Formula, Space group, Theory, Energy of formation [eV/atom]
pyrite-type platinum diphosphide, -, MACE-MPA-0 (machine-learned potential), -0.7
CsLaO2, P63/mmc, r2SCAN+D4, -2.8